DFT results

monoclinic TiAs₂O₇ (space group C2/c) by DFT-r2SCAN -> C11 177 GPa, C12 42.5 GPa, C13 70.5 GPa, C22 140 GPa, C23 63.1 GPa, C33 197 GPa
orthorhombic Mg₈Ir₂Pd (space group Immm) by DFT-r2SCAN -> C44 49.6 GPa, C55 38.9 GPa, C66 52.6 GPa
TiVMn (space group Imma) by DFT-r2SCAN -> C11 224 GPa, C12 45.9 GPa, C13 33.9 GPa, C22 237 GPa, C23 91.0 GPa, C33 196 GPa
triclinic Ca₃Cr₃(PO₄)₄ (space group P1̄) by r2SCAN+U -> C44 38.1 GPa, C55 40.8 GPa, C66 41.7 GPa, C14 2.0 GPa, C15 -2.8 GPa, C16 -26.7 GPa
cubic Zr₂Rh₆C (space group Fm3̄m) by DFT-r2SCAN -> C11 351 GPa, C12 184 GPa, C44 117 GPa
tetragonal Ti₄GaP (space group P4/mcc) by DFT-r2SCAN -> C11 243 GPa, C12 97.7 GPa, C13 84.0 GPa, C33 266 GPa, C44 123 GPa, C66 96.7 GPa
orthorhombic C₂H₆MnO₆S (space group Fddd) by r2SCAN+U+rVV10 -> C11 116 GPa, C12 19.2 GPa, C13 44.6 GPa, C22 37.4 GPa, C23 25.8 GPa, C33 64.4 GPa
MoRu5 (space group Cm) by DFT-r2SCAN -> C11 606 GPa, C12 195 GPa, C13 200 GPa, C22 558 GPa, C23 204 GPa, C33 568 GPa
cubic Sr₂NF (space group Fd3̄m) by DFT-r2SCAN -> C11 110 GPa, C12 38.0 GPa, C44 41.3 GPa
orthorhombic Sc₅TaCo₆ (space group Immm) by DFT-r2SCAN -> C11 223 GPa, C12 64.2 GPa, C13 75.7 GPa, C22 230 GPa, C23 67.3 GPa, C33 216 GPa
triclinic TlAuH₂Cl₈ (space group P1̄) by r2SCAN+rVV10 -> C44 8.9 GPa, C55 6.1 GPa, C66 2.6 GPa, C14 -0.6 GPa, C15 3.3 GPa, C16 -1.6 GPa
hexagonal Y₂VB₆ (space group P6/mmm) by DFT-r2SCAN -> C11 377 GPa, C12 55.8 GPa, C13 103 GPa, C33 324 GPa, C44 175 GPa